Simulation summary

With r²SCAN+rVV10, we obtain for rhombohedral SeSi₃Te₄Y₈ [R-3m, No. 166] a spectral reflectance R(λ) at 450 nm of 31 %, a spectral reflectance R(λ) at 550 nm of 33 %, a spectral reflectance R(λ) at 633 nm of 37 % and a spectral reflectance R(λ) at 650 nm of 38 %.

With r²SCAN+U, we obtain for nickel orthosilicate spinel a Bader partial charge averaged over Ni sites of 1.35 e, a Bader partial charge averaged over Si sites of 3.30 e and a Bader partial charge averaged over O sites of -1.50 e.

Calculations on Ti2NiB2 [Cmmm] with r2SCAN yield an atomic volume of 10.5 Å³ per atom.

With r²SCAN shifted to the HSE06 gap, we obtain for monoclinic CuRhS₂ [P2₁/m, No. 11] a refractive index n (λ → ∞) of 3.32, a high-frequency dielectric constant of 11.0, a refractive index at 589 nm of 4.54, a Δn (long-wavelength limit) of 0.094, a birefringence at 589 nm of 0.584 and a direct absorption onset at α = 1 μm⁻¹ of 2.02 eV.

Calculations on monoclinic Cr₂MnV₈ [C2/m, No. 12] with r2SCAN yield a V_zz at the Cr nucleus of 0.36 ×10²¹ V/m², an electric field gradient asymmetry η at the chromium nucleus of 0.14, a magnitude of the Cr quadrupole coupling constant of 1.30 MHz, a highest nuclear quadrupole resonance frequency of chromium of 0.652 MHz, a V_zz at the Mn nucleus of -0.51 ×10²¹ V/m² and an electric field gradient asymmetry η at the manganese nucleus of 0.51.

Calculations on Tl3Al13S21 [Cm] with r2SCAN yield a Tl 6s orbital occupancy per atom of 1.9, an occupied Tl 6s band center relative to the valence band maximum of -3.65 eV, a Tl 6p orbital occupancy per atom of 0.7, an Al 3p orbital occupancy per atom of 1.6, a S 3p orbital occupancy per atom of 4.8 and an occupied S 3p band center relative to the valence band maximum of -2.35 eV.

With r2SCAN, we obtain for monoclinic Ga₂Mg₃Zn₄ [C2/m, No. 12] an ε_2 at 3 eV excluding the intraband (Drude) term of 12 and an ε_2 at 5 eV excluding the intraband (Drude) term of 2.5.

Calculations on tetragonal Au₅BiZn₄ [P4/mmm, No. 123] with r2SCAN yield an Au 5d orbital occupancy per atom of 9.8, a normalized first moment of the occupied Au 5d projected density of states about E_F of -5.01 eV, a Zn 3d orbital occupancy per atom of 10, a normalized first moment of the occupied Zn 3d projected density of states about E_F of -7.93 eV, a Bi 6s orbital occupancy per atom of 1.9 and a normalized first moment of the occupied Bi 6s projected density of states about E_F of -11.09 eV.

With r2SCAN, we obtain for tetragonal CaIn₃Sc₂ [P4/mmm, No. 123] a lightness in the CIE L*a*b* color space of 80, an a* of -2, a yellowness (b*) of 3 and a C* of 4.

Calculations on cubic In₅MgS₈ [F-43m, No. 216] with r2SCAN yield a NN Mg–S separation of 2.48 Å and a NN In–S separation of 2.53 Å.

Calculations on orthorhombic FeMnTa [Imma, No. 74] with r2SCAN yield an unscreened intraband plasma energy of 3.43 eV, a lowest principal unscreened plasma frequency of 3.17 eV, a lowest plasmon energy ħω_pl of 20.47 eV, a −ε_1/ε_2 at 633 nm of 0.04, a solar absorptance of an opaque sample of 39 % and a luminous transmittance of a 10 nm thick film of 14 %.

Calculations on triclinic Br₆FePo [P-1, No. 2] with r²SCAN+U+rVV10 yield a formation energy relative to the convex hull of 39 meV per atom, a ρ of 4.83 g/cc and a SOC-corrected formation energy of -0.538 eV/atom.

With r²SCAN+rVV10, we obtain for AgReBr6 [R-3] an atomic volume of 26.7 Å³ per atom.

Calculations on monoclinic Co₆O₂₅Sr₁₂Zn₂ [C2/m, No. 12] with r²SCAN+U yield a Bader partial charge averaged over Sr sites of 1.60 e, a Bader partial charge averaged over Zn sites of 1.30 e, a Bader partial charge averaged over Co sites of 1.65 e and a Bader partial charge averaged over O sites of -1.27 e.

Calculations on orthorhombic La₂O₄Pd [Cmce, No. 64] with r2SCAN yield an energy offset between the first and second valence bands of 0.00 eV.

With r2SCAN, we obtain for BaAu6Al2Sn2 [P-1] an average Bader volume of Ba of 27.8 Å³, an average Bader volume of Au of 27.9 Å³, an average Bader volume of Al of 7.5 Å³ and an average Bader volume of Sn of 24.8 Å³.

With r²SCAN shifted to the HSE06 gap, we obtain for Cs2TiO2S [Cmcm] a direct absorption onset at α = 1 μm⁻¹ of 4.35 eV, a calculated absorption threshold measured from the band-gap energy of 0.58 eV, a direct absorption onset at α = 10 μm⁻¹ of 4.44 eV, a direct contribution to the absorption coefficient at 589 nm of 0.00 per μm and a limiting efficiency of a 0.5-micrometre-thick solar cell based on the direct absorption spectrum of 0.0 %.

With r2SCAN, we obtain for cubic InMg₈Sn₄ [Pm-3m, No. 221] an optical dielectric constant (real part, 633 nm) of 12 and an imaginary permittivity ε″ at 633 nm of 31.

With r²SCAN+U, we obtain for monoclinic Cl₈K₂TlU [P2/m, No. 10] a calculated minimum direct energy gap of 0.42 eV and a calculated band gap including spin-orbit coupling of 0.28 eV.

With r²SCAN+U, we obtain for monoclinic K₃Ni₂O₄ [P2₁/m, No. 11] an elastic stiffness C11 of 67.6 GPa, an elastic stiffness C12 of 28.0 GPa, an elastic stiffness C13 of 40.8 GPa, an elastic stiffness C22 of 118 GPa, an elastic stiffness C23 of 20.3 GPa and an elastic stiffness C33 of 80.0 GPa.

Calculations on wurtzite cadmium telluride [P6₃mc, No. 186] with r²SCAN+rVV10 yield a Bader partial charge averaged over Cd sites of 0.61 e and a Bader partial charge averaged over Te sites of -0.61 e.

Calculations on tetragonal Ga₂Ru₂Sc [P4/mbm, No. 127] with r2SCAN yield a NN Ru–Ga separation of 2.53 Å and a NN Sc–Ga separation of 2.78 Å.

Calculations on scheelite-type Mo₂NaO₈Tm [I-4, No. 82] with r²SCAN shifted to the HSE06 gap (remark: 4f levels left out) yield a direct absorption onset at α = 1 μm⁻¹ of 4.65 eV, a calculated absorption threshold measured from the band-gap energy of 0.10 eV, a direct absorption onset at α = 10 μm⁻¹ of 5.09 eV, a direct contribution to the absorption coefficient at 589 nm of 0.00 per μm and a limiting efficiency of a 0.5-micrometre-thick solar cell based on the direct absorption spectrum of 0.0 %.

With r2SCAN, we obtain for tetragonal Pt₂Si₂Sr [P4/nmm, No. 129] an unscreened intraband plasma energy of 4.95 eV, a lowest principal unscreened plasma frequency of 2.62 eV, a lowest plasmon energy ħω_pl of 16.60 eV, a −ε_1/ε_2 at 633 nm of 0.72, a solar absorptance of an opaque sample of 35 % and a luminous transmittance of a 10 nm thick film of 39 %.